Calculated properties

Task: estimate the PBE0-D3(BJ) on r2SCAN+rVV10 geometries result for one Ne atom in glassy SiO2 (at one cell's bottleneck, in a ring of 9 Si and 9 O atoms, centred 2.22 Å from the nearest atom of the undisturbed glass, closest contact Ne to O 2.41 Å) (remark: not checked against measurements; a learned potential made the glass).
Answer: permeation energy barrier ΔE_perm (top of the easiest pathway through the glass, with the free gas as zero) 0.42 eV and diffusion energy barrier ΔE_diff (top of the easiest pathway through the glass, with the lowest-energy site as zero) 0.47 eV

Task: estimate the ωB97M-V//r2SCAN+rVV10 result for the reaction BuPO3H2 → O2P(OH)Bu* + H* (by O-H scission; BuPO3H2 = butylphosphonic acid) on amorphous Ta2O5 with 4.7 OH/nm² (1.27 nm² cell) (remark: r2SCAN+rVV10 missed its lab check on barriers; one patch of a glass that a learned potential made; the slab has a lower form).
Answer: activation energy from the adsorbed state 0.33 eV and energy of the transition state with respect to the separated reactants -1.93 eV

Task: estimate the PBEsol + Landauer transport result for Si substituting for Sc at the Σ5 (210)[001] symmetric tilt grain boundary in L12 Al3Sc (2.68 solute atoms per nm²) (remark: the same calculation in r2SCAN missed its lab check on pure metals' clean boundaries; may not be converged).
Answer: segregation-induced change in GB specific resistance 0.43 fΩ m², RA 1.91 fΩ m², mean electron reflection probability 52.4 % and Landauer conductance per unit cross-sectional area 0.2752 ×10¹⁵ S/m²

Task: estimate the DFT (r2SCAN) result for wurtzite AlN with 50% Sc on the cation sublattice ((0001) film at 0% biaxial strain, one quasi-random Al24Sc24N48 cell, single domain) (remark: not checked against measurements).
Answer: stiffness tensor element c11 285 GPa, stiffness tensor element c12 159 GPa, stiffness tensor element c13 138 GPa, stiffness tensor element c33 130 GPa and stiffness tensor element c44 113 GPa